## α-Al2O3 (R-3c), N on O's site next to a vacancy of Al, charge -3, spin 1/2, about C1 symmetry, nucleus: Al with 5 O at 1.85 to 2.00 Å and 1 N at 1.89 Å, 1.89 Å from the atom with the most spin
PBEsol on HSE06 geometries results
quadrupole coupling constant C$_{Q}$(²⁷Al): -6.06 MHz
Voronoi spin population of the atom: 0.000 electrons

## wurtzite aluminum nitride (P6$_{3}$mc), substitutional C on the Al site, charge -2, spin 1/2, about Cs symmetry, nucleus: Al with 4 N at 1.88 to 1.95 Å, 3.15 Å from the atom with the most spin, mean of 2 alike
PBEsol on HSE06 geometries results
remark: this charge is never the stable one
quadrupole coupling constant C$_{Q}$(²⁷Al): -3.69 MHz
Voronoi spin population of the atom: 0.015 electrons